Simulation summary

Task: estimate the DFT (r2SCAN) result for Mg2Pd3Au4 in C2/m.
Answer: dNN(Mg–Pd) 2.79 Å and dNN(Pd–Au) 2.82 Å

Q: What does DFT (r2SCAN) give for CaCu5-type SrCu5 in P6/mmm?
A: The NN Cu–Cu separation is 2.49 Å and the dNN(Sr–Cu) is 3.02 Å.

Q: What does r²SCAN+rVV10 give for PtO2 in P63mc?
A: The dNN(Pt–O) is 2.03 Å.

Q: What does DFT (r2SCAN) give for Ba2LaIr3O12 in R-3m?
A: The dNN(Ir–O) is 1.87 Å, the dNN(Ba–O) is 2.55 Å and the dNN(La–O) is 2.59 Å.

Q: What does DFT (r2SCAN) give for Hf4ON in I4_1md?
A: The dNN(Hf–N) is 2.20 Å and the dNN(Hf–O) is 2.20 Å.

Q: What does DFT (r2SCAN) give for Zr4CoNi in I422?
A: The dNN(Co–Ni) is 2.68 Å and the dNN(Zr–Ni) is 2.73 Å.

Task: estimate the DFT (r2SCAN) result for Li4CuNBr2 in Immm.
Answer: dNN(Cu–N) 1.84 Å, dNN(Li–N) 1.98 Å and dNN(Li–Br) 2.66 Å

Task: estimate the r²SCAN+rVV10 result for CsSb2S4 in P-1.
Answer: NN S–S separation 2.09 Å, dNN(Sb–S) 2.43 Å and dNN(Cs–S) 3.47 Å

Task: estimate the r²SCAN+rVV10 result for Rb2Nd2HfS6 in C2/m.
Answer: dNN(Hf–S) 2.57 Å, dNN(Nd–S) 2.83 Å and dNN(Rb–S) 3.29 Å

Q: What does DFT (r2SCAN) give for Nb2Ni9Pd in P4/mmm?
A: The dNN(Nb–Ni) is 2.49 Å, the NN Ni–Ni separation is 2.54 Å and the dNN(Ni–Pd) is 2.57 Å.

Task: estimate the DFT (r2SCAN) result for Ag2ZrF6 in C2/c.
Answer: dNN(Zr–F) 2.06 Å and dNN(Ag–F) 2.41 Å

Q: What does DFT (r2SCAN) give for cubic RhSi in P2_13?
A: The dNN(Rh–Si) is 2.48 Å.

Task: estimate the r²SCAN+rVV10 result for K4CdP2 in R-3m.
Answer: dNN(Cd–P) 2.39 Å and dNN(K–P) 3.21 Å

Q: What does r²SCAN+U give for BiVO(PO4) in P-1?
A: The dNN(P–O) is 1.52 Å, the dNN(Bi–O) is 2.12 Å and the dNN(V–O) is 2.12 Å.

Task: estimate the r²SCAN+rVV10 result for K2TlRuBr6 in P-1.
Answer: dNN(Ru–Br) 2.51 Å, dNN(Tl–Br) 3.14 Å and dNN(K–Br) 3.29 Å

Q: What does DFT (r2SCAN) give for SrAsH in R3m?
A: The dNN(As–H) is 1.54 Å and the dNN(Sr–H) is 2.76 Å.

Q: What does DFT (r2SCAN) give for RbSbClF3 in P-1?
A: The dNN(Sb–F) is 1.96 Å, the dNN(Rb–F) is 2.81 Å and the dNN(Sb–Cl) is 2.90 Å.

Task: estimate the r²SCAN+U result for Na3Co(AsO4)(CO3) in P21.
Answer: dNN(C–O) 1.28 Å, dNN(As–O) 1.68 Å, dNN(Co–O) 2.04 Å and dNN(Na–O) 2.27 Å

Task: estimate the DFT (r2SCAN) result for PtCu4Au in Pmmm.
Answer: NN Cu–Cu separation 2.58 Å, dNN(Pt–Cu) 2.60 Å and dNN(Cu–Au) 2.68 Å

Q: What does r²SCAN+rVV10 give for Cs3Cu2Br5 in Pnma?
A: The dNN(Cu–Br) is 2.33 Å and the dNN(Cs–Br) is 3.48 Å.

Task: estimate the r²SCAN+rVV10 result for Sr7Sb3O2 in I4/mmm.
Answer: dNN(Sr–O) 2.50 Å and dNN(Sr–Sb) 3.32 Å

Task: estimate the DFT (r2SCAN) result for Th6Mn23 in Fm-3m.
Answer: NN Mn–Mn separation 2.64 Å and dNN(Th–Mn) 3.18 Å

Task: estimate the DFT (r2SCAN) result for Ac2PH2Br in P-3m1.
Answer: dNN(Ac–H) 2.50 Å, dNN(Ac–P) 3.10 Å and dNN(H–Br) 3.22 Å

Task: estimate the DFT (r2SCAN) result for TiPd2Pt3 in Cmmm.
Answer: dNN(Ti–Pd) 2.71 Å, dNN(Pd–Pt) 2.73 Å and NN Pt–Pt separation 2.73 Å